First-principles data

- α-cristobalite SiO2(101) with 4.9 single silanols per nm², band of the bend of OH bonded to Si (mixed with the Si-O stretch of OH bonded to Si; motion of the slab's own bonds; the 3rd highest in wavenumber of 3 such; one mode per cell) at the reacting site after the step O-H* + Mo(NtBu)2(NMe2)2 → O-Mo(NtBu)2(NMe2)* + HNMe2, 1.6 nm² cell: GGA-PBEsol (remark: such values missed their lab check in r2SCAN+rVV10; the product may have lower forms) wave number (harmonic) 876 cm⁻¹
- Pt(CH$_{2}$CHCH$_{2}$)$_{2}$ + CH$_{3}$CH$_{2}$OH → Pt(CH$_{2}$CHCH$_{2}$)(CH$_{3}$CH$_{2}$O) + CH$_{3}$CHCH$_{2}$ (gas-phase protonolysis): ωB97X-D3(BJ) Δ‡S at 298 K and 1 bar (singlet PES, referenced to separated reactants) -167.5 J/(mol K), ZPE contribution to ΔH‡ relative to the separated reactants on the singlet surface -7.8 kJ/mol